Computed values

compound; space group; functional; result
antarcticite (CaCl₂·6H₂O); -; r²SCAN+rVV10; "rms displacement at 298 K (Ca, c) 0.104 Å; rms displacement at 298 K (Ca, perpendicular to c) 0.118 Å; rms displacement at 298 K (O, c) 0.156 Å; rms displacement at 298 K (O, perpendicular to c) 0.134 Å; rms displacement at 298 K (H, c) 0.222 Å; rms displacement at 298 K (H, perpendicular to c) 0.189 Å"
MnInVF6; C2; r²SCAN+U; "rms displacement at 298 K (Mn, a) 0.126 Å; rms displacement at 298 K (Mn, b) 0.124 Å; rms displacement at 298 K (Mn, c) 0.184 Å; rms displacement at 298 K (In, a) 0.195 Å; rms displacement at 298 K (In, b) 0.184 Å; rms displacement at 298 K (In, c) 0.187 Å"
triclinic FeGaMn₂O₆; P1; r²SCAN+U; "rms displacement at 298 K (Ga, a) 0.063 Å; rms displacement at 298 K (Ga, b) 0.064 Å; rms displacement at 298 K (Ga, c) 0.066 Å; rms displacement at 298 K (O, a) 0.069 Å; rms displacement at 298 K (O, b) 0.073 Å; rms displacement at 298 K (O, c) 0.073 Å"
trigonal AlF₆InMg; P312; r2SCAN meta-GGA; "rms displacement at 298 K (F, c) 0.143 Å; rms displacement at 298 K (F, perpendicular to c) 0.123 Å"
orthorhombic H₂KO₆P₂V; Cmc2₁; r²SCAN+U; "rms displacement at 298 K (H, a) 0.176 Å; rms displacement at 298 K (H, b) 0.177 Å; rms displacement at 298 K (H, c) 0.121 Å; rms displacement at 298 K (P, a) 0.075 Å; rms displacement at 298 K (P, b) 0.077 Å; rms displacement at 298 K (P, c) 0.092 Å"
epsilon-H₂O₂Zn; -; r2SCAN meta-GGA; "rms displacement at 298 K (H, a) 0.158 Å; rms displacement at 298 K (H, b) 0.163 Å; rms displacement at 298 K (H, c) 0.150 Å"
tetragonal Ag₂AlBSe₄; I4̄; r2SCAN meta-GGA; "rms displacement at 298 K (Ag, c) 0.172 Å; rms displacement at 298 K (Ag, perpendicular to c) 0.166 Å; rms displacement at 298 K (Al, c) 0.102 Å; rms displacement at 298 K (Al, perpendicular to c) 0.103 Å; rms displacement at 298 K (B, c) 0.102 Å; rms displacement at 298 K (B, perpendicular to c) 0.100 Å"
SrSbO2F; P21/m; r2SCAN meta-GGA; "rms displacement at 298 K (Sr, a) 0.099 Å; rms displacement at 298 K (Sr, b) 0.084 Å; rms displacement at 298 K (Sr, c) 0.112 Å; rms displacement at 298 K (Sb, a) 0.144 Å; rms displacement at 298 K (Sb, b) 0.092 Å; rms displacement at 298 K (Sb, c) 0.100 Å"
wurtzite-derived N₂TiZn; -; r2SCAN meta-GGA; "rms displacement at 298 K (N, a) 0.074 Å; rms displacement at 298 K (N, b) 0.073 Å; rms displacement at 298 K (N, c) 0.078 Å"
SnGeSe4; P-42c; r²SCAN+rVV10; "rms displacement at 298 K (Sn, c) 0.114 Å; rms displacement at 298 K (Sn, perpendicular to c) 0.115 Å; rms displacement at 298 K (Ge, c) 0.112 Å; rms displacement at 298 K (Ge, perpendicular to c) 0.118 Å; rms displacement at 298 K (Se, c) 0.149 Å; rms displacement at 298 K (Se, perpendicular to c) 0.129 Å"
monoclinic PSe; C2/m; r²SCAN+rVV10; "rms displacement at 298 K (P, a) 0.146 Å; rms displacement at 298 K (P, b) 0.104 Å; rms displacement at 298 K (P, c) 0.138 Å; rms displacement at 298 K (Se, a) 0.151 Å; rms displacement at 298 K (Se, b) 0.097 Å; rms displacement at 298 K (Se, c) 0.188 Å"
triclinic CuCdCl₄·4H₂O; P1̄; r²SCAN+rVV10; "rms displacement at 298 K (Cu, a) 0.148 Å; rms displacement at 298 K (Cu, b) 0.133 Å; rms displacement at 298 K (Cu, c) 0.140 Å; rms displacement at 298 K (Cd, a) 0.118 Å; rms displacement at 298 K (Cd, b) 0.155 Å; rms displacement at 298 K (Cd, c) 0.127 Å"
rhombohedral AlCdSbSe; R3m; r²SCAN+rVV10; "rms displacement at 298 K (Se, c) 0.110 Å; rms displacement at 298 K (Se, perpendicular to c) 0.122 Å"
tetragonal AlO₆Sr₂W; I4/mmm; r²SCAN+U; "rms displacement at 298 K (O, c) 0.085 Å; rms displacement at 298 K (O, perpendicular to c) 0.085 Å"
monoclinic Cu₂MgSe₃SiTe; Cm; r2SCAN meta-GGA; "rms displacement at 298 K (Si, a) 0.094 Å; rms displacement at 298 K (Si, b) 0.096 Å; rms displacement at 298 K (Si, c) 0.093 Å; rms displacement at 298 K (Te, a) 0.101 Å; rms displacement at 298 K (Te, b) 0.106 Å; rms displacement at 298 K (Te, c) 0.112 Å"
triclinic CoMnO₁₂V₄; P1; r²SCAN+U; "rms displacement at 298 K (V, a) 0.081 Å; rms displacement at 298 K (V, b) 0.095 Å; rms displacement at 298 K (V, c) 0.095 Å; rms displacement at 298 K (O, a) 0.117 Å; rms displacement at 298 K (O, b) 0.123 Å; rms displacement at 298 K (O, c) 0.123 Å"